Calculated properties

formula, case, method, quadrupole coupling eQVzz/h of ⁶⁷Zn [MHz], net spin on the atom (in its Voronoi cell) [electrons]
GaN, "complex of manganese substituting for gallium and zinc substituting for gallium, charge -1, spin 2, about Cs symmetry, nucleus: Zn with 4 N at 2.02 to 2.09 Å, part of the defect, 3.11 Å from the atom with the most spin", r2SCAN on HSE06 geometries, 10.0, 0.000